First-principles data

HSE06 run on CdZnGe2As4 [I-4], +0.8% uniaxial strain along [001] finished: unit-cell parameter a = 5.818 Å, c lattice constant = 11.38 Å, crystal density = 5.368 g/cm3, average nearest-neighbour interatomic distance = 2.472 Å, shortest Cd nearest-neighbour distance = 2.623 Å, largest Cd–ligand distance in the first coordination shell = 2.623 Å
PBEsol run on FeMn3Sc2 [P6_3/mmc] finished: unit-cell parameter a = 4.754 Å, c lattice constant = 8.135 Å, crystal density = 6.478 g/cm3, average nearest-neighbour interatomic distance = 2.505 Å